Computed values

Compound, Symmetry, Functional, Result
Sc4Ru2ZnSn, No. 166, DFT-r2SCAN, bulk modulus 118 GPa
K2CaCr2O8·2H2O, P-1, DFT-r2SCAN, energy of formation -1.92 eV per atom
Zr3CoRu2, P4/mmm, DFT-r2SCAN, volume 17.1 Å³ per atom
AgGa2Al, No. 156, DFT-r2SCAN, mean Bader basin volume (Ag) 18.7 Å³; mean Bader basin volume (Ga) 18.1 Å³; mean Bader basin volume (Al) 14.5 Å³
La2GaSi3, No. 25, DFT-r2SCAN, interband ε2 (3 eV) 12; interband ε2 (5 eV) 7.6
Sr2Ag2Al, No. 43, DFT-r2SCAN, colour CIELAB (L*) 86; colour CIELAB (a*) -1; colour CIELAB (b*) 4; colour CIELAB (C*) 4
Hf2GeSb3, No. 115, DFT-r2SCAN, plasma frequency 3.60 eV; rms Fermi velocity 5.88 ×10⁵ m/s; resistivity times mean free path 24.8 ×10⁻¹⁶ Ω m²; lowest plasma frequency 2.11 eV; highest plasma frequency 4.15 eV; resistivity times mean free path along best axis 19.4 ×10⁻¹⁶ Ω m²
Y3Cu6Ga5, No. 71, DFT-r2SCAN, mean Bader charge (Y) 1.67 e; mean Bader charge (Cu) -0.47 e; mean Bader charge (Ga) -0.43 e